Calculated properties

## In_4 cluster on the clean α-Al2O3(0001) surface, energetically preferred flat adsorption geometry
r²SCAN+rVV10 results
remark: the flat form isn't level
shortest In-In distance within the cluster: 2.98 Å
shortest distance to a surface O atom: 2.26 Å
net Bader charge on the cluster: 0.90 e
net Hirshfeld spin moment on the cluster: 0.0 μB
adhesion energy against the free cluster frozen in this shape (positive if bound): 4.32 eV

## a 2-atom In cluster on Si(100)-(2×1), with one H on each dimer atom, lowest flat-lying form
r²SCAN+rVV10 results
remark: the flat form isn't level
shortest In-In distance within the cluster: 3.41 Å
shortest distance to a surface H atom: 2.03 Å
net Bader charge on the cluster: 0.79 e
net Hirshfeld spin moment on the cluster: 0.0 μB
adhesion energy against the free cluster frozen in this shape (positive if bound): 1.47 eV

## 6-atom In cluster on Ru(0001), with a full layer of H in fcc hollows, energetically preferred flat adsorption geometry
r²SCAN+rVV10 results
shortest In-In distance within the cluster: 3.16 Å
shortest distance to a surface H atom: 2.16 Å
net Bader charge on the cluster: 2.18 e
net Hirshfeld spin moment on the cluster: 0.0 μB
adhesion energy against the free cluster frozen in this shape (positive if bound): 8.50 eV

## cluster of 3 In atoms on the bare TiN(100) surface, energetically preferred flat adsorption geometry
r²SCAN+rVV10 results
shortest In-In distance within the cluster: 3.06 Å
shortest distance to a surface N atom: 2.35 Å
net Bader charge on the cluster: -0.04 e
net Hirshfeld spin moment on the cluster: 0.0 μB
adhesion energy against the free cluster frozen in this shape (positive if bound): 4.21 eV

## monolayer MoS2 with an adsorbed In_4 cluster, most stable isomer not lying flat on the surface
r²SCAN+rVV10 results
shortest In-In distance within the cluster: 2.78 Å
shortest distance to a surface S atom: 2.80 Å
net Bader charge on the cluster: 0.92 e
net Hirshfeld spin moment on the cluster: 0.0 μB
adhesion energy against the free cluster frozen in this shape (positive if bound): 1.80 eV